Computed values

We ran PBEsol ΔSCF on r2SCAN+rVV10 geometries on a surface Mo atom (bonded to 10 Mo, and to F of the adsorbate; level with the adsorbate-free surface's top heavy atom; one of 7 alike) beside reacted SF6 (split into S (on Mo) and 6 × F (on Mo)) on clean Mo(110) (coverage 0.89 per nm²) (remark: its lab check passed, but had no case like this; other products may be lower) and found that its core-level Mo 3d5/2 binding energy (from the Fermi level, calibrated to one measured line) is 227.85 eV and its core-level Mo 3d5/2 binding-energy shift (relative to the substrate's own line) is -0.04 eV.
We ran r2SCAN ΔSCF on r2SCAN+rVV10 geometries on an S atom (bonded to H and C, and to 2 Ru of the surface) of intact adsorbed BuSH on clean Ru(0001) (coverage 0.99 per nm²) (remark: its lab check passed, but had no case like this; at best metastable, as a reacted form is lower) and found that its core-level S 2p3/2 binding energy (from the Fermi level, calibrated to one measured line) is 164.01 eV.
We ran r2SCAN ΔSCF on a substitutional As impurity at the Si site (As_Si) in beta-Si₃N₄ (charge -3, atom: Si with 4 N at 1.71 to 1.79 Å and 1 As at 2.39 Å, 2.4 Å from the defect) (remark: such values missed their lab check; the frozen core may make Si's shifts 10 to 20% too large) and found that its core-level Si 2p binding-energy shift (relative to the perfect crystal) is -2.14 eV, its initial-state part of the Si 2p shift (relative to the perfect crystal) is -1.83 eV and its final-state (screening) part of the Si 2p shift (relative to the perfect crystal) is -0.31 eV.
We ran r²SCAN on an In atom (bonded to 6 O at 2.12 to 2.58 Å) in amorphous oxide with a metal composition of In:Ga:Zn = 5:1:3 (defect-free, quenched sample 3) (remark: such values missed their lab check, which had only other elements; a learned potential made the glass) and found that its quadrupole coupling C_Q of ¹¹⁵In is 179 MHz and its field-gradient asymmetry η is 0.21.
We ran rev-vdW-DF2 on SiH₃(ads) on NiSi(111), mixed Ni–Si termination (1.16 nm² cell) (remark: not checked against measurements) and found that its mean formation energy per adsorbate (6.9 per nm², against SiH4(g) and H2(g)) is -0.47 eV, its mean formation energy per adsorbate (7.8 per nm², against SiH4(g) and H2(g)) is -0.38 eV, its mean formation energy per adsorbate (8.6 per nm², against SiH4(g) and H2(g)) is -0.17 eV and its mean formation energy per adsorbate (10.4 per nm², against SiH4(g) and H2(g)) is 0.27 eV.
When polar orthorhombic (Pca21) Hf0.5Zr0.5O2 with Sc on 6.25% of the cation sites and W on 3.12% of the cation sites (stress-free, one quasi-random Zr15Hf14Sc2WO64 cell) is calculated with r2SCAN+rVV10, the mean Born effective charge of Sc is 4.05 e, the mean Born effective charge of Hf is 5.27 e, the mean Born effective charge of Zr is 5.34 e, the mean Born effective charge of W is 6.69 e and the mean Born effective charge of O is -2.64 e.
When the B-C pair (B_C–Cᵢ) in 4H-SiC (space group P6₃mc) (4H polytype, charge 0, spin 1/2, on the quasi-cubic site of C, about Cs symmetry, nucleus: Si with 3 C at 1.86 to 1.88 Å and 1 B at 1.90 Å, 2.56 Å from the atom with the most spin) is calculated with PBEsol on HSE06 geometries (remark: this charge is never the stable one; the isotropic part lacks core polarization), the isotropic ²⁹Si hyperfine coupling a is -129 MHz and the axial ²⁹Si hyperfine coupling b (A∥ = a + 2b) is -12.5 MHz.
When an In atom (neighbours O at 2.06, 2.11, 2.20 and 2.21 Å; nearest metal Zn at 3.02 Å; 1.96 Å from the defect) with the most spin in its sphere at an O vacancy (charge +1; the missing O was bonded to 1 In, 1 Ga and 2 Zn; nearest metals Ga at 1.9 Å, In at 2.0 Å, Zn at 2.0 Å, Zn at 2.8 Å and Zn at 2.9 Å) in amorphous In-Ga-Zn oxide (In:Ga:Zn = 5:1:6) is calculated with LAK on r2SCAN geometries (remark: not checked against measurements; a learned potential made the glass; it may ionize in a larger cell; the isotropic part lacks core polarization; this form is never the stable one in HSE06), the isotropic ¹¹⁵In hyperfine coupling is 2316 MHz, the principal ¹¹⁵In hyperfine value (smallest in size) is 2225 MHz, the principal ¹¹⁵In hyperfine value (middle in size) is 2229 MHz and the principal ¹¹⁵In hyperfine value (largest in size) is 2495 MHz.
We ran r²SCAN on a Zn atom (bonded to 5 O; 3.86 Å from the defect) at an O vacancy holding one H (charge -1; as H on metal; the missing O was bonded to 1 In and 3 Zn; nearest metals In at 1.9 Å, Zn at 1.9 Å, Zn at 2.3 Å, Zn at 2.4 Å and Zn at 3.6 Å) in In-Zn-O in the amorphous phase (In:Zn at. ratio 1:2) (remark: such values missed their lab check; a learned potential made the glass; it may ionize in a larger cell; metals trap two of the electrons, and in HSE06 such forms are almost never as stable as charge +1; the sign means little, as η is near 1) and found that its quadrupole coupling C_Q of ⁶⁷Zn is -14.2 MHz and its field-gradient asymmetry η is 0.93.
We ran HSE on a Ga DB (As_2O back-bonded) near Al₂O₃/GaAs(001) with Ga termination (0.8 Å into the GaAs from interface 1, the upper cation-terminated (001) face of GaAs against Al2O3, total charge 0, reaction: Ga-H → bare Ga + H in a nearby bond) (remark: one path at one site in one model; the bonds that change differ from those named; not checked against measurements) and found that its reaction energy (final less initial state) is 1.46 eV.
We ran scalar-relativistic ωB97M-V on a two-atom system of uncharged S and Cs in free space (lowest electronic state found, spin-unrestricted) (remark: unlike r2SCAN's) and found that its net number of unpaired spins (0.25 Å apart) is 5 and its net number of unpaired spins (0.35 Å apart) is 1.
We ran scalar-relativistic r2SCAN on a two-atom system of uncharged Li and Ni in free space (lowest electronic state found, the interaction energy over the bare nuclei's repulsion) (remark: not checked against measurements) and found that its screening function (1.3 Å apart) is 0.00302, its screening function (1.4 Å apart) is 0.00184, its screening function (1.5 Å apart) is 0.000634, its screening function (1.6 Å apart) is -0.000348 and its screening function (1.8 Å apart) is -0.00180.
We ran r²SCAN on NbLiO₃ (space group R3c) (LiNbO3-type structure, in uniaxial strain normal to (0001), lateral lattice held) and found that its true tensile stress (at 1.2% tensile strain) is 2.79 GPa, its true tensile stress (at 3% tensile strain) is 6.73 GPa, its true tensile stress (at 6% tensile strain) is 12.5 GPa and its true tensile stress (at 9% tensile strain) is 17.3 GPa.
When a Zn atom (neighbours O at 1.92, 1.92 and 2.00 Å; nearest metal Ga at 2.88 Å; 2.09 Å from the defect) at an O vacancy (charge +1; the missing O was bonded to 1 In and 2 Zn; nearest metals In at 2.0 Å, Zn at 2.1 Å, Zn at 2.2 Å, In at 3.3 Å and Ga at 3.5 Å) in amorphous oxide with a metal composition of In:Ga:Zn = 3:1:2 is calculated with LAK on r2SCAN geometries (remark: a learned potential made the glass; this form is never the stable one in HSE06), the net s spin on the atom (in its PAW sphere) is 0.013 electrons, the net p spin on the atom (in its PAW sphere) is 0.023 electrons and the net d spin on the atom (in its PAW sphere) is 0.011 electrons.
When the gas-phase dissociative ionization e⁻ + GaMe2F → GaMe2 + F⁺ + 2 e⁻ is calculated with CCSD(T)//ωB97X-D3(BJ) (remark: not checked against measurements), the thermochemical threshold energy at 0 K is 23.23 eV.
We ran transition-state theory on HSE06-D3(BJ)//r2SCAN+rVV10 with a ωB97M-V cluster correction on the etch step (*Si)2(*SiCl)GeCl + Cl2(g) → (*Si)2GeCl2 + *SiCl2 (Cl2 breaking the Ge-Si dimer bond) on Si₀.₅Ge₀.₅(100)-(2×1) with its dimer atoms each bearing one Cl (at a site where one Ge atom starts bonded to Cl at 2.16, Si at 2.40, Si at 2.41, Si at 2.46 Å, 1.22 nm² cell) (remark: r2SCAN+rVV10 missed its lab check on barriers; a lower path may exist; one random arrangement of the alloy) and found that its log10 of the rate of crossing the barrier in s⁻¹ (from the gas at 1 Torr, per free site, 25 °C) is -28.1, its log10 of the rate of crossing the barrier in s⁻¹ (from the gas at 1 Torr, per free site, 250 °C) is -15.1, its log10 of the rate of crossing the barrier in s⁻¹ (from the gas at 1 Torr, per free site, 600 °C) is -8.1, its log10 of the rate constant of crossing the barrier in s⁻¹ (from the adsorbed state, 25 °C) is -21.0 and its log10 of the rate constant of crossing the barrier in s⁻¹ (from the adsorbed state, 250 °C) is -7.1.
When the etch step (*CH2)(*O)2SiF + HF(g) + HF(g) → (*CH2)(*O)SiF2 + *OH + HF(g) (HF breaking the Si-O back bond, with a second HF as the proton's relay; CH2 in place of one of the site's O neighbours) on OH-terminated SiO₂(101) (α-cristobalite, single silanols, 4.9 OH nm⁻²) (1.63 nm² cell) is calculated with HSE06-D3(BJ)//r2SCAN+rVV10, the lowest unoccupied level of the slab (after the step, with any gaseous product gone, relative to vacuum) is -1.38 eV.
We ran r2SCAN+rVV10//rev-vdW-DF2 on CH₃CHC* -> CH₂CHC* + H* on δ-Ni₂Si(100) with Ni termination, in the b < a < c setting (remark: the same calculation in rev-vdW-DF2 missed its lab check) and found that its activation barrier from the adsorbed reactant is 0.90 eV.
We ran HISS + one-dimensional multiphonon theory with HSE06 coupling on interstitial O (Oᵢ) in monoclinic HfO₂ (space group P2₁/c) (net spin 1 μB at charge -1 and 0 μB at charge -2) (remark: one charge is never the lowest (negative U); the host also self-traps holes; from an extrapolated curve; other routes probably dominate; near or past the s-wave limit, so it only shows fast capture; such values missed their lab check badly, and real capture can be far faster) and found that its direct multiphonon capture cross-section at 300 K (hole capture at charge -2) is 3.2e-16 cm².
We ran r2SCAN+rVV10 on an N atom (in NH2; bonded to 2 H, and to 2 Ir of the surface) of the adsorbed product of the step NH3 → NH2* + H* (NH3 dissociates at a bond to H) on bare Ir(111) (coverage 0.98 per nm²) (remark: the product may have lower forms) and found that its bond length N-H is 1.01 Å, its bond length N-Ir (to the surface) is 2.09 Å and its height above the adsorbate-free surface's top heavy atom is 1.7 Å.
When 3C-SiC:Al (F-43m, 0.926% of C sites, [Al] = 4.5×10²⁰ cm⁻³) (periodic array of neutral dopants, at the undoped r2SCAN lattice, no spin-orbit coupling) is calculated with r²SCAN (remark: not checked against measurements), the dopant scattering potential for holes (rms matrix element times cell volume, between states 0.48 Å⁻¹ apart and 0.05 eV from the band edge) is 82 eV Å³.
When conversion of the ring species cyclo[CCHCH(O)CH₂CH₂CH]* to cyclo[CCCH₂CH₂CH(O)CH]* with release of H* onto W(110) is calculated with r2SCAN+rVV10//rev-vdW-DF2 (remark: the same calculation in rev-vdW-DF2 missed its lab check), the activation barrier from the adsorbed reactant is 0.29 eV.
We ran transition-state theory on optB88-vdW//r2SCAN+rVV10 (no better than guessing on published processes) on the initial uptake of (cyclopentadienyl)tris(dimethylamido)hafnium after the inhibitor trimethoxy(phenyl)silane (100 Pa; a full layer wherever it stays) on bare Cu(111) vs. a-SiO₂ (4.1 OH/nm²) (precursor at 10 Pa) (remark: r2SCAN+rVV10 missed its lab check on sticking probabilities; first steps on ideal surfaces, not a film's selectivity; one patch of a glass that a learned potential made; the slab has a lower form; this approach missed its lab check on selectivity; uptake on Cu(111) may be too high) and found that its log10 of the uptake rate on Cu(111) over that on SiO2 (150 °C) is -0.1, its log10 of the uptake rate on Cu(111) over that on SiO2 (250 °C) is 11.5 and its log10 of the uptake rate on Cu(111) over that on SiO2 (350 °C) is 10.3.
When a free-standing 0.59 nm thick (101) film of MoSi2 (space group I4/mmm) (6 atomic layers, both faces Si-terminated and cut 0.99 Å above the next Mo layer, with 7.4 F atoms/nm² adsorbed in an ordered layer on the top face, 300 K, current along [1-1-1]) is calculated with RPBE on rescaled r2SCAN geometries (remark: not checked against measurements), the ballistic conductance per width (Fermi level shifted by -0.2 eV) is 2.26 G₀/nm, the ballistic conductance per width (Fermi level shifted by -0.1 eV) is 2.58 G₀/nm, the ballistic conductance per width (Fermi level shifted by +0.1 eV) is 2.69 G₀/nm and the ballistic conductance per width (Fermi level shifted by +0.2 eV) is 2.30 G₀/nm.